DFT results

formula  symmetry  functional  result
Cs2Ag2SrI6  C2/m, No. 12  r²SCAN+rVV10  field gradient Vzz (Sr) 2.34 ×10²¹ V/m²; field gradient's asymmetry (Sr) 0.76; quadrupole coupling size (Sr) 17.3 MHz; highest NQR line (Sr) 2.74 MHz
DyCu3S3  R-3, No. 148  DFT (r2SCAN)  field gradient Vzz (Cu) 1.49 ×10²¹ V/m²; field gradient's asymmetry (Cu) 0.29; quadrupole coupling size (Cu) 7.92 MHz; highest NQR line (Cu) 4.02 MHz; field gradient Vzz (S) 0.86 ×10²¹ V/m²; field gradient's asymmetry (S) 0.41
tetragonal indium(II) telluride  I4/mcm, No. 140  r²SCAN+rVV10  field gradient Vzz (Te) -25.7 ×10²¹ V/m²; field gradient's asymmetry (Te) 0.45
BaMg2Rh  Cmcm, No. 63  DFT (r2SCAN)  field gradient Vzz (Ba) 8.77 ×10²¹ V/m²; field gradient's asymmetry (Ba) 0.74; quadrupole coupling size (Ba) 50.0 MHz; highest NQR line (Ba) 27.2 MHz; field gradient Vzz (Mg) 1.69 ×10²¹ V/m²; field gradient's asymmetry (Mg) 0.27
Ca4NiPt  C2/c  DFT (r2SCAN)  field gradient Vzz (Ni) 2.30 ×10²¹ V/m²; field gradient's asymmetry (Ni) 0.02; quadrupole coupling size (Ni) 9.01 MHz; highest NQR line (Ni) 4.50 MHz
BiAsS3  Pnma, No. 62  r²SCAN+rVV10  field gradient Vzz (Bi) -17.8 ×10²¹ V/m²; field gradient's asymmetry (Bi) 0.36; quadrupole coupling size (Bi) 181 MHz; highest NQR line (Bi) 29.9 MHz; field gradient Vzz (As) -8.77 ×10²¹ V/m²; field gradient's asymmetry (As) 0.18
La2Pd5Zn2  P4/mmm  DFT (r2SCAN)  field gradient Vzz (Zn) -2.99 ×10²¹ V/m²; field gradient's asymmetry (Zn) 0.00; quadrupole coupling size (Zn) 8.82 MHz; highest NQR line (Zn) 2.64 MHz
KLiBe2As2  P-3m1, No. 164  DFT (r2SCAN)  field gradient Vzz (K) -2.86 ×10²¹ V/m²; field gradient's asymmetry (K) 0.00; quadrupole coupling size (K) 4.18 MHz; highest NQR line (K) 2.09 MHz; field gradient Vzz (Li) 0.00 ×10²¹ V/m²; field gradient Vzz (Be) 0.92 ×10²¹ V/m²